Task: estimate the r2SCAN result for tetragonal Li3Hg2In3S8 (#81).
Answer: enthalpy of formation -0.92 eV/atom

Task: estimate the r2SCAN result for As substituting for Te (AsTe) in trigonal WMo2S5Te (#156) (1/7 substitution) (remark: doubtful: the moment doesn't fit the electron count, so bands are partly filled on this k-mesh).
Answer: net magnetic moment of the simulation cell (spin only) 0.556 Bohr magnetons and largest atomic spin magnetic moment 0.037 Bohr magnetons

Task: estimate the LDA result for As substituting for S (AsS) in tetragonal Al2SSe2 (#109) (1/6 substitution).
Answer: net magnetic moment of the simulation cell (spin only) 1.001 Bohr magnetons and largest atomic spin magnetic moment 0.341 Bohr magnetons

Task: estimate the r2SCAN+rVV10 result for a neutral vacant O site (Va_O) (next to 1 V) in tetragonal VRuMo2O10 (#75) (28-atom supercell, elemental reference states).
Answer: ΔEf 3.27 eV

Q: What does r2SCAN give for Sb substituting for Pb (site 2 of 3) in Pb4SSe3 (Imm2) (1 in 16) (remark: doubtful)?
A: The ΔE_sub is 1.64 eV.

Task: estimate the r2SCAN result for Nb substituting for Hf (NbHf) in monoclinic HfTe3 (#11) (1/8 substitution) (remark: doubtful: it includes the strain energy of another functional's geometry).
Answer: ΔE_sub 1.13 eV

Task: estimate the HSE06 result for a neutral P antisite on the As site (PAs) (site 1 of 3) in trigonal InAl5P3As3 (#156) (36-atom host supercell).
Answer: DOS near EF (about ±0.4 eV) 0.163 states/eV per atom

Task: estimate the r2SCAN+rVV10 result for Cl substituting for As in chalcopyrite ZnGeAs2 (I-42d) (1 in 16).
Answer: net magnetic moment of the simulation cell (spin only) 1.926 Bohr magnetons and largest atomic spin magnetic moment 0.244 Bohr magnetons

Task: estimate the PBEsol result for Br substituting for Te (Br_Te) (site 3 of 3) in orthorhombic Ag3VTe4 (#31) (1/16 substitution).
Answer: ΔE_sub -0.87 eV

Task: estimate the HSE06 result for a (1 1 0)-oriented surface of tetragonal Au5AgZn4 (#123) (6.4 Å thick).
Answer: work function 4.68 eV

Q: What does HISS give for a (1 0 0)-oriented surface of monoclinic Pt5Al (#12) (17.2 Å thick)?
A: The work function is 5.43 eV.

Task: estimate the r2SCAN result for the (101) surface of Ti4CoGe3 (I4/mcm) (8.8 Å film).
Answer: surface energy per unit area 1.84 J m-2

Q: What does r2SCAN+SOC give for tetragonal In4SnTe5 (#139) (remark: doubtful: it includes the strain energy of another functional's geometry)?
A: The enthalpy of formation is -0.34 eV/atom.

Task: estimate the PBEsol result for a (1 1 0)-oriented surface of tetragonal ZnHfN2 (#122) (5.0 Å thick).
Answer: surface energy per unit area 1.74 J m-2

Q: What does BLYP+D3 give for a (1 0 0)-oriented surface of tetragonal NaMg2AlSe4 (#121) (12.6 Å thick) (remark: doubtful: it includes the strain energy of another functional's geometry)?
A: The surface energy per unit area is 0.91 J m-2.

Task: estimate the vdW-DF2 result for the neutral Zr self-interstitial (Zr_i) in tetragonal ZrIrIn5 (#123) (28-atom host supercell).
Answer: DOS near EF (about ±0.4 eV) 0.487 states/eV per atom